First-principles data

Compound & Space group & System & Theory & Remark & Result \\
\hline
a single Ir adatom at an A step (with a square microfacet), with Al in every second site of its edge, of Ir(111) & - & - & transition-state theory on PBEsol with r²SCAN+rVV10's prefactor & the same calculation in r2SCAN+rVV10 missed its lab check on barriers; the adatom is metastable, as it's lower once it enters or rearranges the surface; the added element's arrangement is assumed & rate constant k(25 °C) per path for terrace hops 280000 s⁻¹; rate constant k(100 °C) per path for terrace hops 7e+06 s⁻¹; rate constant k(250 °C) per path for terrace hops 2.7e+08 s⁻¹; rate constant k(400 °C) per path for terrace hops 2.1e+09 s⁻¹ \\
gas-phase abstraction Nb((CH3)3CN)(N(CH3)2)3 + H → Nb(CH3C(CH2)(CH3)N)(N(CH3)2)3 + H2 & - & - & transition-state theory with Eckart tunneling on ωB97M-V//ωB97X-D3(BJ) & not checked against measurements & log10 of the ratio of reaction rate to collision rate at 100 °C in the high-pressure limit -7.4; log10 of the ratio of reaction rate to collision rate at 200 °C in the high-pressure limit -6.3; log10 of the ratio of reaction rate to collision rate at 300 °C in the high-pressure limit -5.5; log10 of the ratio of reaction rate to collision rate at 400 °C in the high-pressure limit -4.9 \\
reaction MoOCl4(g) + 3 CH3OH(g) → Mo(s) + 3 HCHO(g) + 4 HCl(g) + H2O(g) & - & - & ωB97M-V with measured sublimation enthalpies & this method missed its lab check & Δ_rH(298 K) 1.74 eV \\
monoanion [Si(C₃H₂O₄)(OH)₃]⁻ in water solution & - & trigonal bipyramidal, singlet, ligand bound by 2 carboxyl O; ligand, in any protonation state: malonate & ωB97M-V/SMD//B3LYP-D4 with no outer waters & - & IAO partial charge of Si 1.88 e; intrinsic atomic orbital charge on the malonate ligand -1.29 e; mean partial charge per coordinated hydroxide in the intrinsic atomic orbital basis -0.53 e; partial charge on the most positive H atom from intrinsic atomic orbital analysis 0.408 e \\
a-InGaZnO (In:Ga:Zn = 1:4:1) & - & O atom (bonded to 3 Ga and 1 Zn at 1.89 to 2.29 Å), quenched, defect-free, sample ID 1 & HSE06 on r²SCAN geometries & such values missed their lab check; a learned potential made the glass & oxygen-17 quadrupolar coupling C_Q -4.42 MHz \\
Ti + Ti system (two neutral atoms in free space) & - & lowest electronic state found, head-on collision, vs. center-of-mass energy & scalar-relativistic ωB97M-V & not checked against measurements & turning-point distance for a collision energy of 1 eV 1.627 Å; turning-point distance for a collision energy of 3 eV 1.517 Å; turning-point distance for a collision energy of 10 eV 1.347 Å; turning-point distance for a collision energy of 30 eV 1.154 Å; turning-point distance for a collision energy of 100 eV 0.912 Å; turning-point distance for a collision energy of 300 eV 0.696 Å \\
isolated neutral Ti–Y diatomic system & - & lowest electronic state found, relative to the separated-atom limit & scalar-relativistic CCSD(T) & not checked against measurements & interatomic potential energy U(r) at r = 1.4 Å 21.25 eV; interatomic potential energy U(r) at r = 1.5 Å 13.12 eV; interatomic potential energy U(r) at r = 1.6 Å 7.803 eV \\
N_O in low-density a-InGaZnO₄ (4.75 g/cm³) & - & O site originally coordinated by three Zn at 1.95, 2.00 and 2.05 Å and one In at 2.06 Å & HISS & a learned potential made the glass; not checked against measurements, and a related check on crystals missed; one site in one model & O vacancy filling energy relative to ½N₂ (q = 0 empty, q = -1 filled, E_F at the CBM, negative if exothermic) 0.18 eV; O vacancy filling energy relative to ½N₂ (q = +2 empty, q = -1 filled, E_F at the CBM, negative if exothermic) -0.81 eV \\
amorphous GeS2 & - & reaction S-S + HF → S-F + H-S of one molecule with one S-S bond, at one 2.05 Å bond picked as typical, with the attacked S bonded to 1 S and 1 Ge, and the leaving S to 2 S at an angle of 107° to the bond & r²SCAN on r²SCAN+rVV10 geometries & not checked against measurements; a learned potential made the glass & encounter complex energy relative to the infinitely separated molecule and glass -0.23 eV \\
freestanding (001)-oriented HfO₂ thin film 6 cation layers thick, cut from the ferroelectric orthorhombic Pca2_1 phase & - & c as the polar axis, 1×2 supercell of area 52 Å², positive and negative faces capped with 2 OH⁻ and 2 H⁺ respectively, 1 Hf replaced by Ti in the cation layer nearest the negative face & r²SCAN+rVV10 & this method missed its lab check & titanium segregation energy E_seg (zero at mid-film, negative = more stable) -0.630 eV per Ti \\
amorphous Al₂O₃ with 7.2 OH per 100 Å² of surface & - & reaction [CHO2]* + MoCl5 → Cl* + [CHO2]MoCl4* at a full inhibitor layer of HCOOH (bound by HCOOH + OH* → CHO2* + H2O; 4.5 per nm²), 10 Pa gas pressure, 1.11 nm² cell & transition-state theory on HSE06-D3(BJ)//r²SCAN+rVV10 & not checked against measurements; an unconfirmed saddle; one patch of a glass that a learned potential made; the slab has a lower form; with estimated vibrations & log10 k_fwd (k_fwd in s⁻¹, adsorbed reactant) at 400 °C 3.1 \\
gas-phase reaction GeCl3(OH) → GeCl2(OH) + Cl & - & - & ωB97M(2)//PBE0-D3(BJ) & - & BDE_298 382.7 kJ mol⁻¹ \\
wurtzite GaN with Gd on 16.7% of the cation sites & - & (0001) film at +3% biaxial strain, one quasi-random Ga40Gd8N48 cell, single domain & DFT (LDA) & not checked against measurements & piezoelectric stress constant e33 1.84 C/m²; piezoelectric stress constant e31 -0.38 C/m²; piezoelectric stress constant e15 -0.18 C/m²; e31,eff of a substrate-clamped thin film -1.11 C/m² \\
pristine RuAl(110) & - & C atom (bonded to 3 H and Al, and to Ru of the surface; one of 2 alike) of intact adsorbed AlMe3, surface coverage 1.00 nm⁻² & r²SCAN ΔSCF on r²SCAN+rVV10 geometries & its lab check passed, but had no case like this & C 1s binding energy (referenced to the Fermi level, calibrated to one measured line) 283.76 eV \\
a-InGaZnO (In:Ga:Zn = 4:1:1) & - & Ga atom (bonded to 4 O; 2.99 Å from the defect) at an O vacancy holding two H (charge 0; as two H on metals; the missing O was bonded to 2 In, 1 Ga and 1 Zn; nearest metals Ga at 2.0 Å, In at 2.4 Å, Zn at 2.4 Å, In at 2.5 Å and In at 3.2 Å) & LAK on r²SCAN geometries & such values missed their lab check; a learned potential made the glass & C_Q(⁷¹Ga) 14.4 MHz \\
polar Pca2₁ HfO₂ containing Er on 6.25% of cation sites together with compensating O-site vacancies on 1.56% of O sites & - & zero stress, one Hf₃₀Er₂O₆₃ special quasirandom structure (SQS) & hybrid DFT (HSE06) & not checked against measurements & arithmetic mean of the Voigt and Reuss bulk moduli 213 GPa; VRH shear modulus 109 GPa \\
F-doped silicon oxide (SiOF) with 7 at.% F (amorphous Si₃₆F₈O₆₈ model) & - & one NH3 molecule, solute at rest in its lowest-energy site in one amorphous cell, centred 2.38 Å from the nearest atom of the solute-free host, minimum solute–host separation r(N–Si) = 1.99 Å & r²SCAN+rVV10 & the glass is a bond-switching model & Bader charge q_mol of the molecule 0.06 e; max. bond length (molecule) 1.022 Å; maximum displacement d_max of any glass atom 0.33 Å; strain energy E_strain of the host glass 1.21 eV \\
ordered Hf₀.₅Zr₀.₅O₂ & Pc, no. 7 & Ga replacing Hf, polar orthorhombic phase, Hf and Zr in alternate (001) planes, charge +1, spin 1, about C1 symmetry, nucleus: Zr with 7 O at 2.02 to 2.35 Å, 2.35 Å from the atom with the most spin & hybrid DFT (HSE06) & a lower, rearranged state exists & e²qQ/h (⁹¹Zr) -43.5 MHz; electric field gradient asymmetry parameter 0.18; atomic spin population (Voronoi partitioning) -0.011 electrons; spin-up minus spin-down s occupation in the atom's PAW sphere -0.002 electrons; site-projected net spin of p character (PAW sphere) -0.001 electrons; d contribution to the site's PAW-sphere spin magnetisation -0.007 electrons \\
isolated neutral Ar–Tc diatomic system & - & lowest electronic state found, head-on collision, vs. center-of-mass energy & scalar-relativistic Hartree-Fock & not checked against measurements & turning-point distance for a collision energy of 1000 eV 0.561 Å; turning-point distance for a collision energy of 3000 eV 0.3835 Å \\
AlN(10-10), with one OH on each top Al and one H on each top N, after adsorbing 1.1 HF per nm² & - & 0.93 nm² supercell & r²SCAN+rVV10 & a rebuilt layer, which a real surface needn't reach; the starting surface has a lower form & mean atoms-in-molecules (AIM) charge by Bader partitioning for added F with Al coordination number 1 -0.91 e; mean F-Al bond length for added F bonded to 1 Al 1.712 Å \\
clean C54-TiSi₂(001) & - & reaction HfCl4 → HfCl3* + Cl* at a full inhibitor layer of ethanol (bound by EtOH → C2H5O* + H*; 5.1 per nm²), surface cell area 1.57 nm² & optB88-vdW//r²SCAN+rVV10 & not checked against measurements; other bonds change too; the inhibitors move aside, over an unknown barrier; the slab has a lower form & final-state energy with products adsorbed, relative to reactants at infinite separation 0.25 eV \\
interstitial O in amorphous In-Ga-Zn oxide (In:Ga:Zn = 5:1:3) & - & at a site where it rests at charge 0 as a peroxide ion, with O bonded to Zn at 2.02 Å, Zn at 2.10 Å, In at 2.23 Å, and O bonded to Zn at 2.00 Å, In at 2.31 Å, Fermi level at the conduction band minimum, against ½O2 & HSE06 (relaxed in HSE06) & a learned potential made the glass; not checked against measurements, and a related check on crystals missed; one site in one model & charged-state formation energy (q = 0) 0.68 eV; charged-state formation energy (q = -1) -0.03 eV; charged-state formation energy (q = -2) -1.10 eV \\
amorphous SiO₂ with 4.1 OH per 100 Å² of surface & - & MoO2Cl2 adsorbed on a full inhibitor layer of butanoic acid (bound by nPrCOOH + OH* → C4H7O2* + H2O; 3.4 per nm²), less one molecule per cell,, 10 Pa gas pressure, 1.45 nm² cell & transition-state theory on optB88-vdW//r²SCAN+rVV10 & not checked against measurements; one patch of a glass that a learned potential made; the slab has a lower form; with estimated vibrations & log10 of the equilibrium fractional coverage by the intact molecule at 400 °C, ignoring reactions -7.6 \\
P6_3mc ZnO & - & uniform switching path through layered-hexagonal, (0001) film, ε_biax = +2% & DFT (LDA) & - & spontaneous polarisation along c, taken as half the switched charge 79.4 μC/cm2 \\